DFT results

[HSE06] rhombohedral In₅O₁₂Sc₃ (R3̄, #148): calculated band gap = 3.76 eV
[r2SCAN] KNiF5 (P21): calculated band gap = 1.49 eV
[HSE06] YAgMgTe3 (R3m): calculated band gap = 1.94 eV
[HSE06] ZrFeRuSn (F-43m): calculated band gap = 0.00 eV
[HSE06] Ag2Te17 (C2): calculated band gap = 0.81 eV
[r2SCAN] LiAlW2Si3N8 (P21/m): calculated band gap = 2.17 eV
[HSE06] trigonal barium perrhenate (P31m, #157): calculated band gap = 5.65 eV
[r²SCAN+U] rhombohedral C₂MgMnO₆ (R3̄, #148): calculated band gap = 4.51 eV
[HSE06] KFeS2 (C2/m): calculated band gap = 2.46 eV; vs expt.: KFeS2 (C2/c): band gap 0.35 eV
[r2SCAN] monoclinic tin dioxide (C2/m, #12): calculated band gap = 1.91 eV; vs expt.: SnO2 (P42/mnm): band gap 3.7 eV (n-type)
[HSE06] monoclinic AlCsTe₂ (C2/c, #15): calculated band gap = 2.78 eV
[HSE06] tetragonal Bi₂O₂Sr₅ (P4/mmm, #123): calculated band gap = 1.19 eV
[HSE06] tetragonal O₅ReY₂ (I4/m, #87): calculated band gap = 2.02 eV
[r²SCAN+rVV10] trigonal B₃N₃Sb (P3, #143): calculated band gap = 1.13 eV
[HSE06] triclinic Ca₄CoHf₅O₂₈TaTi₅ (P1, #1): calculated band gap = 4.18 eV
[HSE06] AlSiS (R-3m): calculated band gap = 1.49 eV
[r²SCANh] rhombohedral Ba₂GeO₁₂Pb₂Ti₃ (R3m, #160): calculated band gap = 3.42 eV
[r²SCAN+rVV10] monoclinic C₂F₆O₂ (C2, #5): calculated band gap = 5.65 eV
[HSE06] orthorhombic Bi₂₈K₄Sn₁₁Sr₂₈ (P222, #16): calculated band gap = 0.43 eV
[r²SCAN+U] FeTi6TaO16 (C2/m): calculated band gap = 2.39 eV
[r2SCAN] orthorhombic stannous sulfate (Pnma, #62): calculated band gap = 4.71 eV
[HSE06] AgCuAl2S4 (I-42m): calculated band gap = 2.60 eV
[HSE06] rhombohedral Al₃Ga₂I₉Se (R3̄, #148): calculated band gap = 4.05 eV
[G0W0 with spin-orbit coupling] trigonal lead metaniobate (P3̄1c, #163): calculated band gap = 4.08 eV
[r2SCAN] orthorhombic IrMgRhS₄ (Imma, #74): calculated band gap = 0.76 eV
[HSE06] cubic ammonium chloride (P4̄3m, #215): calculated band gap = 6.52 eV
[evGW0] Cs5InPb8 (R-3m): calculated band gap = 0.92 eV
[HSE06] monoclinic ordered CuBTe₀.₅Se₁.₅ (P2₁, #4): calculated band gap = 2.36 eV
[HSE06] tetragonal Ag₂CdGeTe₄ (I4̄, #82): calculated band gap = 0.79 eV
[DD-r²SCANH] rhombohedral aluminium fluoride: calculated band gap = 14.98 eV; vs expt.: band gap 11.0 eV (approximate value)
[HSE06] tetragonal AuCd₂GaTe₄ (I4̄2m, #121): calculated band gap = 0.87 eV
[r²SCANh] CaCu3O4 (Pm-3n): calculated band gap = 1.63 eV